Formula; Symmetry; Functional; HSE06 energy gap without minus with spin-orbit interaction [eV]
monoclinic LaCCl; C2/m, #12; HSE06 with spin-orbit coupling; 0.00
Sc3AsTe3; P21/m; HSE06 with spin-orbit coupling; 0.00
trigonal CdAs2 (cadmium arsenide); P-3m1, #164; HSE06 with spin-orbit coupling; 0.00
tetragonal Th2TlH4 (thorium thallium hydride); I4/mcm, #140; HSE06 with spin-orbit coupling; 0.00